{"formula": "tetragonal Ni₄ZrB₄", "sg": "P4₂/nmc, no. 137", "xc": "r2SCAN", "Im ε_inter at ħω = 3 eV": 10, "Im ε_inter at ħω = 5 eV": 9.8}
{"formula": "Ba2Pd6P3", "sg": "P-62m", "xc": "r2SCAN", "Im ε_inter at ħω = 3 eV": 12, "Im ε_inter at ħω = 5 eV": 5.0}
{"formula": "CaEuFeNbO6", "sg": "F-43m", "xc": "r2SCAN+U", "Im ε_inter at ħω = 3 eV": 0.15, "Im ε_inter at ħω = 5 eV": 5.0}
{"formula": "hexagonal Zn₂La", "sg": "P6/mmm, no. 191", "xc": "r2SCAN", "Im ε_inter at ħω = 3 eV": 5.9, "Im ε_inter at ħω = 5 eV": 7.7}
{"formula": "monoclinic TaHf₂Mg₃N₆", "sg": "C2/m, no. 12", "xc": "r2SCAN", "Im ε_inter at ħω = 0.5 eV": 2.5, "Im ε_inter at ħω = 0.75 eV": 0.97, "Im ε_inter at ħω = 1 eV": 2.5, "Im ε_inter at ħω = 1.25 eV": 0.73, "Im ε_inter at ħω = 1.5 eV": 0.36, "Im ε_inter at ħω = 2 eV": 0.25}
{"formula": "Po2Se3", "sg": "C2/m", "xc": "r2SCAN+rVV10", "Im ε_inter at ħω = 3 eV": 15, "Im ε_inter at ħω = 5 eV": 1.9}
{"formula": "cubic Laves phase Pt₂Gd", "xc": "r2SCAN", "Im ε_inter at ħω = 3 eV": 15, "Im ε_inter at ħω = 5 eV": 6.5}
{"formula": "Co3Ni", "sg": "R-3m", "xc": "r2SCAN", "Im ε_inter at ħω = 3 eV": 18, "Im ε_inter at ħω = 5 eV": 4.0}
{"formula": "monoclinic Al₅Ag₃", "sg": "C2/m, no. 12", "xc": "r2SCAN", "Im ε_inter at ħω = 0.5 eV": 139, "Im ε_inter at ħω = 0.75 eV": 105, "Im ε_inter at ħω = 1 eV": 62, "Im ε_inter at ħω = 1.25 eV": 40, "Im ε_inter at ħω = 1.5 eV": 29, "Im ε_inter at ħω = 2 eV": 20}
{"formula": "tetragonal Zn₃Ir", "sg": "I4/mmm, no. 139", "xc": "r2SCAN", "Im ε_inter at ħω = 3 eV": 13, "Im ε_inter at ħω = 5 eV": 10}
{"formula": "orthorhombic ThSiH", "sg": "Cmcm, no. 63", "xc": "r2SCAN", "Im ε_inter at ħω = 0.5 eV": 44, "Im ε_inter at ħω = 0.75 eV": 31, "Im ε_inter at ħω = 1 eV": 25, "Im ε_inter at ħω = 1.25 eV": 27, "Im ε_inter at ħω = 1.5 eV": 22, "Im ε_inter at ħω = 2 eV": 11}
{"formula": "orthorhombic Nb₅Ta₆Ti", "sg": "Immm, no. 71", "xc": "r2SCAN", "Im ε_inter at ħω = 0.5 eV": 125, "Im ε_inter at ħω = 0.75 eV": 33, "Im ε_inter at ħω = 1 eV": 17, "Im ε_inter at ħω = 1.25 eV": 14, "Im ε_inter at ħω = 1.5 eV": 11, "Im ε_inter at ħω = 2 eV": 10}
{"formula": "tetragonal Sn₂Ni₂La", "sg": "P4/nmm, no. 129", "xc": "r2SCAN", "Im ε_inter at ħω = 0.5 eV": 55, "Im ε_inter at ħω = 0.75 eV": 30, "Im ε_inter at ħω = 1 eV": 23, "Im ε_inter at ħω = 1.25 eV": 16, "Im ε_inter at ħω = 1.5 eV": 15, "Im ε_inter at ħω = 2 eV": 13}
{"formula": "rhombohedral Al₈Cu₆Mg", "sg": "R3̄, no. 148", "xc": "r2SCAN", "Im ε_inter at ħω = 0.5 eV": 43, "Im ε_inter at ħω = 0.75 eV": 20, "Im ε_inter at ħω = 1 eV": 21, "Im ε_inter at ħω = 1.25 eV": 23, "Im ε_inter at ħω = 1.5 eV": 22, "Im ε_inter at ħω = 2 eV": 28}
{"formula": "Sc2Ni2Zn3", "sg": "C2/m", "xc": "r2SCAN", "Im ε_inter at ħω = 0.5 eV": 70, "Im ε_inter at ħω = 0.75 eV": 61, "Im ε_inter at ħω = 1 eV": 39, "Im ε_inter at ħω = 1.25 eV": 28, "Im ε_inter at ħω = 1.5 eV": 26, "Im ε_inter at ħω = 2 eV": 17}
{"formula": "La2Pd4GeSb3", "sg": "P-4m2", "xc": "r2SCAN", "Im ε_inter at ħω = 0.5 eV": 53, "Im ε_inter at ħω = 0.75 eV": 36, "Im ε_inter at ħω = 1 eV": 27, "Im ε_inter at ħω = 1.25 eV": 18, "Im ε_inter at ħω = 1.5 eV": 15, "Im ε_inter at ħω = 2 eV": 16}